Computed values

Formula & Symmetry & System & Method & Remark & Result \\
\hline
Pd2AgCu3 & P4/mmm & (101) surface, 11.4 Å film & TM & - & near-Fermi-level density of states (DOS, window half-width ≈ 0.2 eV) 0.307 states/eV per atom \\
AlSc$_{4}$YN$_{6}$ & Pmmm, no. 47 & $\mathrm{In_{Sc}}$ (site 1 of 2), 1/8 substitution & DFT-HSE06 & doubtful: it includes the strain energy of another functional's geometry & substitution energy 4.67 eV \\
Al$_{10}$NiCo$_{3}$Ti$_{2}$ & Amm2, no. 38 & - & DFT (LDA) & doubtful: it includes the strain energy of another functional's geometry & E$_{f}$ -0.56 eV atom⁻¹ \\
Au7Zn2Ga2 & Imm2 & (010) surface, 18.5 Å film & DFT-PBEsol & - & near-Fermi-level density of states (DOS, window half-width ≈ 0.2 eV) 0.281 states/eV per atom \\